DFT results

| crystal | system | method | remark | result |
|---|---|---|---|---|
| amorphous indium gallium zinc oxide (In:Ga:Zn = 3:2:1 in atomic ratio) with interstitial hydrogen | model 5 (174 atoms/cell), Fermi level at EC, reservoir ½H₂ | HSE06 (relaxed in HSE06) | a learned potential made the glass; not checked against measurements | formation energy at the most stable site (charge +1) -0.84 eV; formation energy at the most stable site (charge -1, counting only the hydride at -1) 0.99 eV |
| the aqueous reaction HF + GeH2(OH)(SiH3) → H2O + GeH2F(SiH3) | undissociated molecules at 1 mol/L in pure water, no explicit solvent | ωB97M-V/C-PCM//B3LYP-D4 | checked against only a few measurements | Gibbs energy of reaction at 25 °C -28.4 kJ/mol |
| surface step CH₃C(CH₂)(CH₃)NH₂* + O* → CH₃C(CH)(CH₃)NH₂* + OH* on the (0001) face of ruthenium | - | rev-vdW-DF2 | not checked against measurements | reaction energy (each species adsorbed separately) 0.40 eV |
| AlCl₃/Ti(0001), clean surface | intact molecule, surface coverage 0.84 nm^-2 | rev-vdW-DF2 | the same calculation in r2SCAN+rVV10 missed its lab check; the program warned about an electronic state; may include a change of the slab's magnetic state; counts from the monomer, though the vapour can be largely dimers; at best metastable, as a reacted form is lower in r2SCAN+rVV10 | adsorption energy (negative if bound) -3.57 eV |
| gaseous Rh(CO)(N2) | name: carbonyl(dinitrogen)rhodium | ωB97M-V//ωB97X-D3(BJ) | - | change in the cation's energy on relaxing from the neutral's geometry -0.17 eV; change in the anion's energy on relaxing from the neutral's geometry -0.15 eV |
| head-to-tail 90° (101) domain wall in tetragonal PbTiO₃ containing a substitutional Fe_Ti defect | charge state -1, defect at fractional coordinates (0.5, 0.5, 0.5) of the nonpolar parent cell, one defect per 89 Å² of domain wall | r2SCAN on r2SCAN+rVV10 geometries | not checked against measurements; a lower bound | barrier for the same area of wall without the defect 0.047 eV |
| amorphous InGaZnO4 (cooled at 3 K/ps) | O atom (bonded to 3 In; 3.06 Å from the defect) at interstitial H (charge -1; as H on metal; nearest metals In at 1.9 Å, Zn at 1.9 Å, Zn at 2.5 Å, In at 3.2 Å and In at 3.3 Å) | r²SCAN | such values missed their lab check; a learned potential made the glass; usually not the lowest form at this charge; includes a lasting rearrangement of the glass | quadrupole coupling C_Q of ¹⁷O 5.94 MHz; field-gradient asymmetry η 0.48 |
| bare Co(0001) | acetylacetone (enol) adsorbed, 0.84 nm² cell | transition-state theory on rev-vdW-DF2//r2SCAN+rVV10 | this method missed its lab check on desorption | Arrhenius activation energy of molecular desorption (250 °C) 0.96 eV; log10 of the rate constant of molecular desorption in s⁻¹ (150 °C) 7.5; log10 of the rate constant of molecular desorption in s⁻¹ (250 °C) 9.7; log10 of the rate constant of molecular desorption in s⁻¹ (350 °C) 11.2; log10 of the rate constant of molecular desorption in s⁻¹ (450 °C) 12.2 |
| Ag adatom on a free-standing 1H-WSe₂ monolayer containing a single top-layer Se vacancy | - | r2SCAN+rVV10 | this method missed its lab check | binding energy (at its deepest site, against the free atom, positive if bound) 2.46 eV; energy relative to the free atom (at the transition state for passing through) 3.15 eV; energy relative to bulk Ag (at its deepest site) 0.70 eV; energy relative to bulk Ag (at the transition state for passing through) 6.31 eV; energy relative to an adatom on the pristine sheet (at its deepest site) -1.75 eV; energy relative to an adatom on the pristine sheet (at the transition state for passing through) 3.86 eV |
| amorphous indium gallium zinc oxide with an atomic ratio of In:Ga:Zn = 1:2:1 | O atom (bonded to 1 In and 2 Ga; 3.36 Å from the defect) at an O vacancy (charge 0; the missing O was bonded to 3 In and 1 Ga; nearest metals In at 1.3 Å, Ga at 2.0 Å, In at 2.4 Å, In at 2.5 Å and Zn at 3.1 Å) | HSE06 on r2SCAN geometries | such values missed their lab check; a learned potential made the glass | quadrupole coupling C_Q of ¹⁷O 5.26 MHz |
| amorphous In-Zn oxide (In:Zn = 1:5) | O atom (bonded to 1 In and 3 Zn; 2.73 Å from the defect) at interstitial H (charge -1; as H on metal; nearest metals Zn at 1.6 Å, Zn at 1.7 Å, Zn at 2.7 Å, Zn at 2.7 Å and Zn at 2.8 Å) | r²SCAN | such values missed their lab check; a learned potential made the glass; usually not the lowest form at this charge | quadrupole coupling C_Q of ¹⁷O -1.67 MHz; field-gradient asymmetry η 0.60 |
| aqueous cleavage of the Sb-O bond of Sb(OH)2-OSb(OH)2 (a cluster model of the native oxide of a III-V compound of Sb) by H3PO4 | with 3 extra explicit water molecules and 1 M etchant, via an associative route | LC-ωPBE-D3(BJ)/SMD//B3LYP-D4 | this method missed its lab check | Gibbs energy of the reactant complex relative to the separated reactants (25 °C) 12.5 kJ/mol; Gibbs energy of the first transition state relative to the separated reactants (Sb-O forms and H transfer, 25 °C) 18.9 kJ/mol; Gibbs energy of the intermediate relative to the separated reactants (adduct, 25 °C) 5.6 kJ/mol; Gibbs energy of the product complex relative to the separated reactants (25 °C) 7.9 kJ/mol |
| gaseous Si(OMe)2 | name: dimethoxosilicon | ωB97M-V//ωB97X-D3(BJ) | - | ground-state spin multiplicity 1 |
| atomic P on the Al(111) surface | 2.0 P atoms/nm², most stable site | rev-vdW-DF2 | - | largest displacement of a host atom 0.13 Å; strain energy of the host lattice 0.13 eV |
| Si(110), with one H on each top Si atom versus amorphous HfO2 with 6.7 OH per nm² | initial uptake of MoO2Cl2 after the inhibitor butanethiol (100 Pa; a layer with a one-molecule gap in each cell wherever it stays), gas-phase precursor at a pressure of 10 Pa | transition-state theory on r2SCAN+rVV10 (no better than guessing on published processes) | this method missed its lab check on sticking probabilities; first steps on ideal surfaces, not a film's selectivity; one patch of a glass that a learned potential made; this approach missed its lab check on selectivity; uptake on H-terminated Si(110) is rough | log10 of the uptake rate on H-terminated Si(110) over that on HfO2 (250 °C) -10.5 |
| C16 CuAl₂ | aluminum vacancy | r²SCAN | not checked against measurements | relaxation volume -3.9 Å³; slope of the formation energy with tensile biaxial strain in the (001) plane 5 meV/%; slope of the formation energy with tensile strain under uniaxial stress along [100] 2 meV/% |
| TiN (100), bare | reaction Ru(EtCp)(dmpd) → C14H19Ru* + H* (by C-H scission, on the surface's metal atoms; Ru(EtCp)(dmpd) = (2,4-dimethylpentadienyl)(ethylcyclopentadienyl)ruthenium), lateral cell area: 1.16 nm² | rev-vdW-DF2//r2SCAN+rVV10 | r2SCAN+rVV10 missed its lab check on barriers; its electronic state is in doubt | activation barrier (from the adsorbed state) 1.71 eV; transition-state energy (relative to the separated reactants) 0.76 eV |
| methylated a-SiO₂ representing SiOCH, with surface densities of 2.8 nm⁻² for Si-CH₃ and 1.4 nm⁻² for OH | acetylacetone (enol) adsorbed, lateral cell area: 1.45 nm² | r2SCAN+rVV10 | one patch of a glass that a learned potential made; the slab may have a lower form | shortest distance from the molecule's O to the surface's H 1.67 Å; net Bader charge of the adsorbed molecule 0.04 e |
| CdF₂(111) surface | reaction Cd* + F* + CH3COOH(g) → Cd(CH3COO)* + HF(g) at a top Cd atom (originally bonded to 7 F), lateral cell area of 1.50 nm² | HSE06-D3(BJ)//r2SCAN+rVV10 | not checked against measurements | reaction energy of the ligand's uptake -0.35 eV |
| α-Al₂O₃ | aluminum vacancy, total magnetic moment 3 μB for q = +2 and 2 μB for q = +1 | HSE | the same atoms are lower as another defect | transition level above valence band (+2/+1) 0.73 eV; transition level below conduction band (+2/+1) 7.38 eV |
| the aqueous cleavage of the Ge-Ge bond of GeH2(GeH3)-GeH3 (a cluster model of germanium) by HF2⁻ with NH4⁺ | 3 further explicit waters, etchant at 1 mol/L, its parts already together, direct path with no adduct | ωB97M-V/SMD//B3LYP-D4 | this method missed its lab check; in ωB97M-V/SMD it lies below a neighboring minimum, so is no barrier from that side | Gibbs energy of the third transition state relative to the separated reactants (H transfer, 25 °C) 148.8 kJ/mol |
| the reaction C2H6* → 2 CH3* on Si-terminated tetragonal MoSi2(112) | - | harmonic transition-state theory on r2SCAN+rVV10//rev-vdW-DF2 | the same calculation in rev-vdW-DF2 missed its lab check on barriers | log10 of the forward rate constant in s⁻¹ (200 °C) -8.5; log10 of the forward rate constant in s⁻¹ (300 °C) -4.8; log10 of the forward rate constant in s⁻¹ (400 °C) -2.2; log10 of the backward rate constant in s⁻¹ (300 °C, per site at unit coverages) -16.9; log10 of the reaction probability per collision from the gas (300 °C) -16.8 |
| Cr(CO)₆ on the hydroxylated (1̄11) facet of monoclinic-phase HfO₂ bearing both terminal (2.3 nm⁻²) and bridging (2.3 nm⁻²) OH | intact molecule, surface coverage 0.76 nm^-2 | r2SCAN+rVV10 | a bond of the surface opens | shortest bond from adsorbate O to surface Hf 2.11 Å; shortest bond from adsorbate C to surface O 1.28 Å; shortest hydrogen bond (O-H···O, from the surface's H to the acceptor) 2.04 Å; largest change in C-O bond length on adsorption 0.177 Å; largest change in Cr-C bond length on adsorption 0.173 Å |
| first transition state in the aqueous cleavage of the Si-O bond of Si(OSiH3)(OH)2-OSiH3 (a cluster model of SiO2) by acetic acid | 3 further explicit waters, etchant at 1 mol/L, associative path; at this point: Si-O forms | B3LYP-D4/C-PCM | - | Si-O distance (bond to the leaving group) 1.635 Å; magnitude of the imaginary frequency 102 cm-1; Si-O distance (forming bond) 2.271 Å; angle between the forming bond and the bond to the leaving group 82 degrees |